Computed values

We ran r²SCAN on a Ga atom (bonded to 4 O; 3.79 Å from the defect) at an O vacancy holding one H (charge -1; as H on metal; the missing O was bonded to 1 In, 1 Ga and 1 Zn; nearest metals Ga at 1.4 Å, In at 1.7 Å, Zn at 2.2 Å, Zn at 3.3 Å and In at 3.5 Å) in glassy InGaZnO4 (remark: not checked against measurements; a learned potential made the glass; metals trap two of the electrons, and in HSE06 such forms are almost never as stable as charge +1; without the cell's charged background, about 0.2 eV higher per unit of positive charge; with the core hole its sign may differ) and found that its initial-state Ga 1s binding energy relative to the average for gallium in the defect-free film is -0.32 eV and its Ga 1s binding energy shift in the initial-state approximation, relative to the same atom without the defect is -0.29 eV.
We ran r²SCAN ΔSCF on r²SCAN+rVV10 geometries on a C atom (in CH3; bonded to 3 H, and to Si of the surface) of reacted AlMe2Cl (split into CH3AlCl (on O) and CH3 (on Si)) on dehydrated a-SiO2 surface carrying free OH groups (1.4 per nm²) alongside strained, exposed Si atoms (surface coverage 0.69 nm⁻²) (remark: its lab check passed, but had no case like this; one small patch, and a learned potential made the glass; the surface is metastable, as it has a lower form; other products may be lower) and found that its BE(C 1s) relative to E_vac of the surface prior to adsorption (single-line experimental calibration) is 290.52 eV.